DFT results

With r2SCAN+D3(BJ)-ATM, we obtain for the (100) surface of Sr2CdAs2 [Cmc21] (4.4 Å film) an electron affinity of 2.68 eV. Calculations on Ta2TiSiC4 [P3m1] with DFT-PBEsol yield a density of states within about 0.2 eV of the Fermi level of 0.457 states/eV per atom, a shear modulus (Hill average) of 74.95 GPa, a Young's modulus (Hill average) of 200.0 GPa, an elastic constant C11 of 321.1 GPa, an elastic constant C12 of 128.3 GPa and an elastic constant C13 of 142.1 GPa. With DFT (r2SCAN), we obtain for the (001) TiNb surface [P4/nmm] (19.3 Å thick) a surface energy of 1.64 J/m². With DFT (r2SCAN), we obtain for Al_As⁰ in AlB4N4As [I-4m2] (supercell size: 50 atoms) a computed widest gap near the Fermi level of 1.532 eV and a computed gap between filled and empty levels of 0.000 eV. Calculations on Cd_Au in BaMgAu2Ga [I-4m2] (on 1 of 10 sublattice sites) with DFT (r2SCAN) yield a density of states within about 0.4 eV of the Fermi level of 0.529 states/eV per atom. With WC, we obtain for BaSr2PbO5 [P-42m] (remark: doubtful: it includes the strain energy of another functional's geometry) a formation energy of -2.17 eV per atom. With MACE-MPA-0 (machine-learned potential), we obtain for MgCdHgZnS4 [I-4] a volume of 24.0 Å³ per atom. Calculations on Bi_Ge in BaZrGeO5 [C2/c] (on 1 of 4 sublattice sites) with r2SCAN+rVV10 yield a net spin moment of the cell of 1 μB and a largest spin moment on one atom of 0.228 μB. Calculations on Mg4La4N4S3O [Cm] with vdW-DF2 (remark: doubtful: it includes the strain energy of another functional's geometry) yield a formation energy of -1.61 eV per atom. Calculations on CaPtPdAl2 [P4/nmm] with LAK yield a density of states within about 0.4 eV of the Fermi level of 0.456 states/eV per atom. With DFT-PBEsol, we obtain for NbNi4Ag [F-43m] a bulk modulus of 221 GPa. With MS-PBEl, we obtain for Sb_Ge⁰ (6-fold site) in Ge2Sb4STe7 [Cm] (pure-element reservoirs, 42-atom supercell) (remark: doubtful: it includes the strain energy of another functional's geometry) a formation energy of 0.18 eV. Calculations on Bi_Se⁰ (site 5 of 6) in beta-KP2BiSe6 (supercell size: 40 atoms) with B3PW91 yield a computed widest gap near the Fermi level of 1.495 eV, a computed gap between filled and empty levels of 1.495 eV, a net spin moment of the cell of 1 μB and a largest spin moment on one atom of 0.346 μB. Calculations on A15 trimolybdenum silicide with WC yield a density of states within about 0.4 eV of the Fermi level of 0.486 states/eV per atom. With r2SCAN+D3(BJ), we obtain for a sheet of USeO5 [P21/m] (1 layer) a hole mass (harmonic mean over directions) of 2.471 m_e. With r2SCAN+rVV10, we obtain for Co substituting for Cu (site 2 of 5) in Ag4Cu5 [Cm] (1 in 20) (remark: doubtful: it includes the strain energy of another functional's geometry) a substitution energy of 0.66 eV. Calculations on Cd substituting for Ga in Nb2GaC MAX phase [P63/mmc] (1 in 8) with hybrid DFT (HSE06) yield a density of states within about 0.4 eV of the Fermi level of 0.322 states/eV per atom. Calculations on the (101) V5Ir4Pt surface [P4/mmm] (10.7 Å thick) with hybrid DFT (HSE06) yield a computed band gap of 0.00 eV. With HSEsol+SOC, we obtain for BaRhCu2 [R3m] a computed band gap of 0.00 eV. With vdW-DF2, we obtain for the (010) SrCuBiS3 surface [P21/m] (3.9 Å thick) an ionization potential of 4.82 eV. Calculations on Ti_Y in YWO4 [C2/c] (on 1 of 4 sublattice sites) with DFT (r2SCAN) yield a density of states within about 0.4 eV of the Fermi level of 0.184 states/eV per atom, a spin polarisation near the Fermi level of 45.15 %, a net spin moment of the cell of 3 μB and a largest spin moment on one atom of 0.886 μB. Calculations on FePt4 [I4/m] with DFT-PBEsol yield a density of states within about 0.4 eV of the Fermi level of 1.158 states/eV per atom, a spin polarisation near the Fermi level of -13.10 %, a shear modulus (Hill average) of 86.07 GPa, a Young's modulus (Hill average) of 232.5 GPa, an elastic constant C11 of 359.4 GPa and an elastic constant C12 of 197.0 GPa. With DFT-PBEsol, we obtain for the (010) WNiAl surface [Cmmm] (14.7 Å thick) a density of states within about 0.2 eV of the Fermi level of 0.932 states/eV per atom. Calculations on the (110) surface of Rh2In5 [C2/m] (11.1 Å film) with DFT-PBEsol yield a surface energy of 1.15 J/m².